Within r2SCAN, ZrTi3Co4 (P4/mmm) (remark: metallic, and in good metals electrons carry most of the heat) is found to have a B/G ratio of 1.93, a longitudinal sound velocity v<sub>L</sub> of 6.06 km/s, a shear-wave speed c<sub>s</sub> of 3.36 km/s, a v<sub>m</sub> of 3.74 km/s, a T<sub>Debye</sub> of 460 K and a κ<sub>min</sub> of 1.2 W m⁻¹ K⁻¹. Within r2SCAN, AlZn<sub>3</sub>Ca (No. 107) (remark: metallic, and in good metals electrons carry most of the heat) is found to have a B/G ratio of 2.34, a longitudinal sound velocity v<sub>L</sub> of 4.60 km/s, a shear-wave speed c<sub>s</sub> of 2.40 km/s, a v<sub>m</sub> of 2.69 km/s, a T<sub>Debye</sub> of 300 K and a κ<sub>min</sub> of 0.73 W m⁻¹ K⁻¹. Within r2SCAN+rVV10, C<sub>18</sub>H<sub>32</sub>Cl<sub>2</sub>N<sub>2</sub>O<sub>4</sub> (No. 2) is found to have a B/G ratio of 2.56, a longitudinal sound velocity v<sub>L</sub> of 3.79 km/s, a shear-wave speed c<sub>s</sub> of 1.92 km/s, a v<sub>m</sub> of 2.16 km/s, a T<sub>Debye</sub> of 315 K and a κ<sub>min</sub> of 1.0 W m⁻¹ K⁻¹. Ga<sub>7</sub>Cu<sub>5</sub>La (No. 44) was studied in r2SCAN (remark: metallic, and in good metals electrons carry most of the heat), where its B/G ratio equals 1.86, its longitudinal sound velocity v<sub>L</sub> equals 4.74 km/s, its shear-wave speed c<sub>s</sub> equals 2.65 km/s, its v<sub>m</sub> equals 2.95 km/s, its T<sub>Debye</sub> equals 354 K and its κ<sub>min</sub> equals 0.91 W m⁻¹ K⁻¹. MgCr3O9 (Cc) was studied in r2SCAN+U, where its B/G ratio equals 1.16, its longitudinal sound velocity v<sub>L</sub> equals 4.32 km/s, its shear-wave speed c<sub>s</sub> equals 2.74 km/s, its v<sub>m</sub> equals 3.01 km/s, its T<sub>Debye</sub> equals 361 K and its κ<sub>min</sub> equals 0.89 W m⁻¹ K⁻¹. CrNi<sub>3</sub>Te<sub>4</sub> (No. 215) was studied in r2SCAN (remark: metallic, and in good metals electrons carry most of the heat), where its B/G ratio equals 2.10, its longitudinal sound velocity v<sub>L</sub> equals 3.26 km/s, its shear-wave speed c<sub>s</sub> equals 1.76 km/s, its v<sub>m</sub> equals 1.96 km/s, its T<sub>Debye</sub> equals 206 K and its κ<sub>min</sub> equals 0.47 W m⁻¹ K⁻¹. Within r2SCAN, RuCo<sub>2</sub>La (No. 166) (remark: metallic, and in good metals electrons carry most of the heat) is found to have a B/G ratio of 2.72, a longitudinal sound velocity v<sub>L</sub> of 4.53 km/s, a shear-wave speed c<sub>s</sub> of 2.25 km/s, a v<sub>m</sub> of 2.53 km/s, a T<sub>Debye</sub> of 282 K and a κ<sub>min</sub> of 0.71 W m⁻¹ K⁻¹. Within r2SCAN, Sr<sub>7</sub>Ba (No. 225) (remark: metallic, and in good metals electrons carry most of the heat) is found to have a B/G ratio of 1.75, a longitudinal sound velocity v<sub>L</sub> of 2.76 km/s, a shear-wave speed c<sub>s</sub> of 1.57 km/s, a v<sub>m</sub> of 1.74 km/s, a T<sub>Debye</sub> of 134 K and a κ<sub>min</sub> of 0.22 W m⁻¹ K⁻¹. MgSc6Se8 (Fm-3m) was studied in r2SCAN (remark: metallic, and in good metals electrons carry most of the heat), where its B/G ratio equals 1.55, its longitudinal sound velocity v<sub>L</sub> equals 5.50 km/s, its shear-wave speed c<sub>s</sub> equals 3.24 km/s, its v<sub>m</sub> equals 3.59 km/s, its T<sub>Debye</sub> equals 385 K and its κ<sub>min</sub> equals 0.86 W m⁻¹ K⁻¹. Co<sub>5</sub>MoTi<sub>4</sub> (No. 123) was studied in r2SCAN (remark: metallic, and in good metals electrons carry most of the heat), where its B/G ratio equals 1.93, its longitudinal sound velocity v<sub>L</sub> equals 6.35 km/s, its shear-wave speed c<sub>s</sub> equals 3.51 km/s, its v<sub>m</sub> equals 3.92 km/s, its T<sub>Debye</sub> equals 491 K and its κ<sub>min</sub> equals 1.3 W m⁻¹ K⁻¹. Sn<sub>3</sub>Pd<sub>2</sub>RhY<sub>2</sub>La (No. 38) was studied in r2SCAN (remark: metallic, and in good metals electrons carry most of the heat), where its B/G ratio equals 2.44, its longitudinal sound velocity v<sub>L</sub> equals 4.37 km/s, its shear-wave speed c<sub>s</sub> equals 2.25 km/s, its v<sub>m</sub> equals 2.52 km/s, its T<sub>Debye</sub> equals 266 K and its κ<sub>min</sub> equals 0.62 W m⁻¹ K⁻¹. Within r2SCAN, ZnPd<sub>2</sub>Ti (No. 59) (remark: metallic, and in good metals electrons carry most of the heat) is found to have a B/G ratio of 3.17, a longitudinal sound velocity v<sub>L</sub> of 5.11 km/s, a shear-wave speed c<sub>s</sub> of 2.41 km/s, a v<sub>m</sub> of 2.71 km/s, a T<sub>Debye</sub> of 330 K and a κ<sub>min</sub> of 0.92 W m⁻¹ K⁻¹. Within r2SCAN+U, monoclinic MoNbCrO6 (C2/c) is found to have a B/G ratio of 2.43, a longitudinal sound velocity v<sub>L</sub> of 7.82 km/s, a shear-wave speed c<sub>s</sub> of 4.03 km/s, a v<sub>m</sub> of 4.51 km/s, a T<sub>Debye</sub> of 605 K and a κ<sub>min</sub> of 1.8 W m⁻¹ K⁻¹. Within r2SCAN+rVV10, Sr<sub>4</sub>Se<sub>3</sub>S (No. 13) is found to have a B/G ratio of 1.51, a longitudinal sound velocity v<sub>L</sub> of 4.58 km/s, a shear-wave speed c<sub>s</sub> of 2.72 km/s, a v<sub>m</sub> of 3.01 km/s, a T<sub>Debye</sub> of 290 K and a κ<sub>min</sub> of 0.58 W m⁻¹ K⁻¹. Within r2SCAN+rVV10, sylvanite AuAgTe<sub>4</sub> is found to have a B/G ratio of 1.73, a longitudinal sound velocity v<sub>L</sub> of 2.84 km/s, a shear-wave speed c<sub>s</sub> of 1.62 km/s, a v<sub>m</sub> of 1.80 km/s, a T<sub>Debye</sub> of 176 K and a κ<sub>min</sub> of 0.36 W m⁻¹ K⁻¹. Au<sub>2</sub>MgSr (No. 166) was studied in r2SCAN (remark: metallic, and in good metals electrons carry most of the heat), where its B/G ratio equals 2.18, its longitudinal sound velocity v<sub>L</sub> equals 3.12 km/s, its shear-wave speed c<sub>s</sub> equals 1.66 km/s, its v<sub>m</sub> equals 1.86 km/s, its T<sub>Debye</sub> equals 190 K and its κ<sub>min</sub> equals 0.42 W m⁻¹ K⁻¹. Al<sub>2</sub>PtPd<sub>2</sub>IrTi<sub>2</sub> (No. 115) was studied in r2SCAN (remark: metallic, and in good metals electrons carry most of the heat), where its B/G ratio equals 8.31, its longitudinal sound velocity v<sub>L</sub> equals 4.69 km/s, its shear-wave speed c<sub>s</sub> equals 1.51 km/s, its v<sub>m</sub> equals 1.72 km/s, its T<sub>Debye</sub> equals 208 K and its κ<sub>min</sub> equals 0.71 W m⁻¹ K⁻¹. Within r2SCAN, MoDyO<sub>4</sub>F (No. 14) is found to have a B/G ratio of 2.27, a longitudinal sound velocity v<sub>L</sub> of 5.06 km/s, a shear-wave speed c<sub>s</sub> of 2.66 km/s, a v<sub>m</sub> of 2.98 km/s, a T<sub>Debye</sub> of 369 K and a κ<sub>min</sub> of 1.0 W m⁻¹ K⁻¹. Within r2SCAN+rVV10, CeLa<sub>3</sub>Rb<sub>4</sub>Se<sub>8</sub> (No. 166) is found to have a B/G ratio of 1.71, a longitudinal sound velocity v<sub>L</sub> of 3.70 km/s, a shear-wave speed c<sub>s</sub> of 2.12 km/s, a v<sub>m</sub> of 2.36 km/s, a T<sub>Debye</sub> of 218 K and a κ<sub>min</sub> of 0.43 W m⁻¹ K⁻¹. Within r2SCAN, Pd<sub>4</sub>MgP<sub>2</sub> (No. 65) (remark: metallic, and in good metals electrons carry most of the heat) is found to have a B/G ratio of 4.48, a longitudinal sound velocity v<sub>L</sub> of 4.84 km/s, a shear-wave speed c<sub>s</sub> of 2.01 km/s, a v<sub>m</sub> of 2.27 km/s, a T<sub>Debye</sub> of 272 K and a κ<sub>min</sub> of 0.79 W m⁻¹ K⁻¹. In<sub>2</sub>MgSe<sub>4</sub> (No. 166) was studied in r2SCAN+rVV10, where its B/G ratio equals 2.20, its longitudinal sound velocity v<sub>L</sub> equals 3.33 km/s, its shear-wave speed c<sub>s</sub> equals 1.77 km/s, its v<sub>m</sub> equals 1.98 km/s, its T<sub>Debye</sub> equals 196 K and its κ<sub>min</sub> equals 0.42 W m⁻¹ K⁻¹. Within r2SCAN, CuPd<sub>4</sub>BaSb<sub>2</sub> (No. 166) (remark: metallic, and in good metals electrons carry most of the heat) is found to have a B/G ratio of 3.14, a longitudinal sound velocity v<sub>L</sub> of 3.66 km/s, a shear-wave speed c<sub>s</sub> of 1.73 km/s, a v<sub>m</sub> of 1.95 km/s, a T<sub>Debye</sub> of 211 K and a κ<sub>min</sub> of 0.53 W m⁻¹ K⁻¹. Within r2SCAN+U, Mn<sub>2</sub>CrV<sub>3</sub>P<sub>6</sub>O<sub>24</sub> (No. 1) is found to have a B/G ratio of 2.37, a longitudinal sound velocity v<sub>L</sub> of 8.18 km/s, a shear-wave speed c<sub>s</sub> of 4.25 km/s, a v<sub>m</sub> of 4.76 km/s, a T<sub>Debye</sub> of 617 K and a κ<sub>min</sub> of 1.8 W m⁻¹ K⁻¹. Within r2SCAN, IrCu<sub>6</sub>O<sub>8</sub>Br (No. 225) is found to have a B/G ratio of 2.70, a longitudinal sound velocity v<sub>L</sub> of 6.13 km/s, a shear-wave speed c<sub>s</sub> of 3.05 km/s, a v<sub>m</sub> of 3.42 km/s, a T<sub>Debye</sub> of 450 K and a κ<sub>min</sub> of 1.3 W m⁻¹ K⁻¹.